Calculated properties

Calculations on a vacancy of O next to a vacancy of Si in alpha-quartz SiO2 (P3221) (charge 0) with r2SCAN (remark: the pair came apart as it relaxed) yield a Bader charge of one O atom 2.7 Å from the defect center (higher value of the 2 types at that distance) of -0.83 e, a Q_O (Bader, single atom at r = 2.8 Å from the defect centre) of -1.61 e, a Q_O (Bader, single atom at r = 3.2 Å from the defect centre) of -1.61 e, a Q_O (Bader, single atom at r = 3.6 Å from the defect centre) of -1.61 e, a Q_O (Bader, single atom at r = 3.7 Å from the defect centre) of -1.61 e and a Q_Si (Bader, single atom at r = 3.8 Å from the defect centre) of 3.21 e.
With r2SCAN, we obtain for a Va_{O}-H_{i} pair in monoclinic Ga1 In1 O4 Zn1 (P2/m) (Ga and Zn ordered in rows, charge +1, on the O site with 2 Ga at 1.88 to 2.15 Å and 2 Zn at 1.97 Å) a mean Bader charge per atom for 2 O atoms lying 2.9 Å from the defect center of -1.27 e, a mean Bader charge per atom for 2 O atoms lying 3.2 Å from the defect center of -1.30 e, a Q_In (Bader, single atom at r = 3.3 Å from the defect centre) of 1.94 e, a mean Bader charge per atom for 2 O atoms lying 3.3 Å from the defect center of -1.30 e and a Q_O (Bader, single atom at r = 4.4 Å from the defect centre) of -1.31 e.
Calculations on a surface O atom (bonded to 3 Hf, and to O of the adsorbate; 1.3 Å below the adsorbate-free surface's top heavy atom) beside adsorbed atomic O on HfO2(-111) (monoclinic, hydroxylated, 2.3 terminal OH nm⁻² + 2.3 bridging OH nm⁻²) (coverage 0.76 per nm²) with r2SCAN on r2SCAN+rVV10 geometries (remark: less sure, as electrons probably drifted into a level that the hole pulls down) yield an O Bader charge (core-hole state, incl. hole charge) of -0.46 e.
Calculations on an O atom (in ClMoO2; bonded to Mo, and to Zn of the surface) of reacted MoO2Cl2 (split into ClMoO2 (on F, O and Zn) and Cl (on Zn)) on fluorinated wurtzite ZnO(10-10), with 11.9 F per nm² (coverage 0.75 per nm²) with r2SCAN on r2SCAN+rVV10 geometries (remark: the surface is metastable, as it has a lower form; other products may be lower) yield an atoms-in-molecules (AIM) charge on O in the ground state of -0.93 e.
Calculations on a surface O atom (bonded to H and In, and to Hf of the adsorbate; 0.8 Å above the adsorbate-free surface's top heavy atom) beside the adsorbed product of the step O-H* + HfCl4 → O-HfCl3* + HCl on hydroxylated bixbyite In2O3(111) surface with 3.4 bridging OH groups per nm² (coverage 0.56 per nm²) with r2SCAN on r2SCAN+rVV10 geometries (remark: the product may have lower forms) yield an atoms-in-molecules (AIM) charge on O in the ground state of -1.29 e and an O Bader charge (core-hole state, incl. hole charge) of -0.91 e.
Calculations on a surface O atom (bonded to H and Al, and to Al of the adsorbate; donating 2 H bonds to O; 0.2 Å above the adsorbate-free surface's top heavy atom) beside the adsorbed product of the step O-H* + O-AlEt2* → (O)2AlEt* + C2H6 (earlier: AlEt3 monomer binds at O-H and loses Et as C2H6) on hydroxylated α-Al2O3(0001) slab carrying 15.3 bridging OH groups per square nanometer of surface (coverage 0.73 per nm²) with r2SCAN on r2SCAN+rVV10 geometries (remark: the product may have lower forms) yield an atoms-in-molecules (AIM) charge on O in the ground state of -1.56 e and an O Bader charge (core-hole state, incl. hole charge) of -0.97 e.